Simulation summary

RPBE//rev-vdW-DF2 run on reaction BH3* + F* → BH2* + HF* on Mo(110) precovered with 7.1 F per nm², 1.12 nm² surface supercell (remark: the layer rearranges into a higher form than its reference, and a lower one may exist; an adsorbed state may be short-lived) finished: reverse activation energy relative to the separately adsorbed products = 0.29 eV